Calculated properties

## C diffusion along the coincidence interface of Mo(110) with Si-terminated 3C-SiC(111), matched at 6:5 surface cells, rotated by 19.5°, SiC strained by 2.3% and 0.2%
PBEsol results
remark: the same calculation in r2SCAN missed its lab check; an idealized interface
segregation energy referenced to the solute's lowest-energy site in bulk Mo (negative values favor segregation): -1.55 eV

## C diffusion along the coincidence interface of Mo(110) with bcc Ta(110), matched at 9:8 surface cells, rotated by 19.5°, Ta strained by 1.1% and 1.1%
RPBE results
remark: the same calculation in r2SCAN missed its lab check; an idealized interface; metastable, as the host can rebuild around the defect; the defect probably lies lower away from the interface; an atom of the conductor has entered the other material
segregation energy referenced to the solute's lowest-energy site in bulk Mo (negative values favor segregation): -1.15 eV

## N diffusion along the coincidence interface of Mo(110) with N-terminated wurtzite AlN(000-1), matched at 6:5 surface cells, rotated by 19.5°, AlN strained by 1.4% and -0.6%
r2SCAN results
remark: this method missed its lab check; an idealized interface
segregation energy referenced to the solute's lowest-energy site in bulk Mo (negative values favor segregation): -1.62 eV

## Ta diffusion along the coincidence interface of Mo(001) with TiN(001), matched at 8:9 surface cells, rotated by 45°, TiN strained by -0.7% and -0.7%
r2SCAN results
remark: this method missed its lab check; an idealized interface
segregation energy referenced to the solute's lowest-energy site in bulk Mo (negative values favor segregation): -0.36 eV